At the RPBE//rev-vdW-DF2 level, the reaction Zn(C2H5)2* + MoO2Br2* → Zn(C2H5)2Br* + MoO2Br* on Mo(110) (remark: no saddle, and the path may rise further; a reactant or product has no intact minimum) shows a ΔE$_{max}$ of the proposed path vs. separately adsorbed reactants of 1.16 eV.
At the RPBE//rev-vdW-DF2 level, the formation of HCl* and Al* from AlCl* and H* on Ir(111) (remark: no saddle was found on the path; the top lies below the separated reactants or products) shows a ΔE$_{max}$ of the proposed path vs. separately adsorbed reactants of 2.24 eV.